First-principles data

Q: What does r²SCAN+rVV10 give for monolayer NbOBr2 in the NbOI2 structure (at +4% biaxial strain, relaxed from a polar start) (remark: not checked against measurements)?
A: The lattice constant along the metal-oxygen chain axis is 4.024 Å, the lattice constant along the halogen-bridged axis is 7.279 Å, the out-of-plane distance Δz between the two surface atomic planes is 4.13 Å, the metal dimerization (long minus short metal-metal distance across the halogen bridges) is 1.077 Å, the 2D polarization (in-plane) is 216 pC/m and the cation effective charge over the full polar displacement is 8.4 e.

Task: estimate the r²SCAN+rVV10 result for the bcc W(110) / one sheet of graphene / bcc W(110) junction (listed from the bottom up, matched at 8:11:8 surface cells, strained by up to 2%, each crystal's close-packed rows turned from the last one's by 11° then 11°, taking the sheet's zigzag rows) (remark: an idealized interface; a layer is distorted or partly rebuilt).
Answer: areal Bader charge density of the bottom W 3.2 e/nm², net Bader charge per area of the graphene -6.3 e/nm² and net charge per unit area of the top W from Bader analysis 3.2 e/nm²

Task: estimate the ωB97M-V/SMD//B3LYP-D4 result for the third transition state in the aqueous cleavage of the Si-N bond of Si(OH)3-NHBH2 (a cluster model of SiBN) by HF with H3O⁺ (3 further explicit waters, etchant at 1 mol/L, its parts already together, associative path; at this point: H transfer).
Answer: Wiberg bond order (WBO) of the silicon–nitrogen bond to the leaving group 0.43, IAO charge on the central Si atom 1.93 e and IAO charge q(N) of the leaving atom -0.84 e

Task: estimate the PBEsol result for tetragonal (P42/nmc) Hf0.5Zr0.5O2 with Ce on 6.25% of the cation sites (clamped to the polar phase's (111) plane at -2% biaxial strain, in its own lowest orientation, one quasi-random Hf15Zr15Ce2O64 cell) (remark: not checked against measurements; the tetragonal cell is distorted, and is tetragonal only on average).
Answer: calculated band gap (counting any defect levels) 2.20 eV

Q: What does r²SCAN with a full core hole give for an O atom (neighbours In at 2.11 Å (which has 5 O), In at 2.26 Å (5 O), In at 2.26 Å (5 O), In at 2.62 Å (6 O); 2.75 Å from the defect) at an O vacancy (charge 0; the missing O was bonded to 3 In; nearest metals In at 1.5 Å, In at 2.0 Å, In at 2.3 Å, In at 3.4 Å and In at 3.6 Å) in a-In2O3 (remark: such values missed their lab check; a learned potential made the glass; it may ionize in a larger cell)?
A: The oxygen K-edge absorption threshold shift ΔE relative to the same atom in the absence of the defect is -0.24 eV and the ΔE_centroid (O K-edge XAS, relative to the same atom without the defect) is 0.01 eV.

Task: estimate the transition-state theory on r²SCAN+rVV10 result for tricarbonyl(2,3-dimethylbutadiene)ruthenium adsorbed on a full inhibitor layer of pyridine (bound by pyridine → C5H4N* + ½ H2; 4.5 per nm²) on bare TiN(100) slab (1.78 nm² cell, gas at 10 Pa) (remark: not checked against measurements; its electronic state is in doubt; with estimated vibrations).
Answer: log10 θeq of the intact molecule at 250 °C, neglecting reactions -10.3

Q: What does r2SCAN give for melt-quenched TaN thin film on CsCl-type NiAl(110) (layer of 43 atoms per nm², mean of 2 samples, 93 Å² surface cell) (remark: not checked against measurements; a learned potential made the layer)?
A: The k∥-conserving fraction of electron reflection is 0.22 and the interband reflection fraction for electrons is 0.14.

Task: estimate the rev-vdW-DF2//r²SCAN+rVV10 result for the F2/Ge(100) adsorption system, bare p(2×2) substrate with buckled dimers (coverage 0.78 per nm², reacted: split into 2 × F (on Ge), 1 F-F bond opened) (remark: the same calculation in r2SCAN+rVV10 missed its lab check).
Answer: reactive adsorption energy from the gas (negative if exothermic) -7.08 eV

Task: estimate the harmonic transition-state theory on optB88-vdW//rev-vdW-DF2 result for the CH3CH2CH* → CH3CH2C* + H* step on the Al-terminated γ-TiAl(110) slab (remark: the same calculation in rev-vdW-DF2 missed its lab check on barriers).
Answer: log10 of the forward rate constant in s⁻¹ at 200 °C 9.7, log10 of the forward rate constant in s⁻¹ at 300 °C 10.3, log10 of the forward rate constant in s⁻¹ at 400 °C 10.8 and log10 of the backward rate constant in site⁻¹ s⁻¹ at 300 °C and unit coverages 5.7

Task: estimate the harmonic transition-state theory on RPBE//rev-vdW-DF2 result for CH3CH2CHC* → CH3CHCHC* + H* on the Si-terminated tetragonal WSi2(112) surface.
Answer: log10 of the forward rate constant in s⁻¹ at 200 °C 10.6, log10 of the forward rate constant in s⁻¹ at 300 °C 11.1, log10 of the forward rate constant in s⁻¹ at 400 °C 11.4 and log10 of the backward rate constant in site⁻¹ s⁻¹ at 300 °C and unit coverages 4.6

Task: estimate the r2SCAN result for a hydroxyl's H at an O vacancy holding two H (charge +2) in amorphous InZnO_x (In/Zn = 1/1) (remark: such values missed their lab check, which had only other elements; a learned potential made the glass; some sites aren't minima in HSE06).
Answer: mean magnitude of the ²H quadrupolar coupling constant C_Q over 4 sites 0.225 MHz, smallest absolute ²H quadrupole coupling constant C_Q among 4 sites 0.166 MHz, max. absolute ²H QCC (C_Q, 4 sites) 0.264 MHz and standard deviation (1σ) of the magnitude of the ²H quadrupolar coupling constant C_Q over 4 sites 0.043 MHz

Q: What does r2SCAN give for an O atom (bonded to 2 Ga and 1 Zn; 2.65 Å from the defect) at an O vacancy (charge 0; the missing O was bonded to 1 Ga and 2 Zn; nearest metals Ga at 1.4 Å, Zn at 1.6 Å, Zn at 2.2 Å, Ga at 3.1 Å and Ga at 3.5 Å) in amorphous Ga-Zn oxide (Ga:Zn = 1:1) (remark: such values missed their lab check; a learned potential made the glass)?
A: The ¹⁷O QCC (C_Q) is 5.19 MHz and the EFG asymmetry parameter η is 0.18.